Calculated properties

Compound & Space group & Method & Remark & Energy of formation [eV/atom] \\
\hline
Ba2NiMoS6 & Fm-3m & AM05 & doubtful: it includes the strain energy of another functional's geometry & -0.89 \\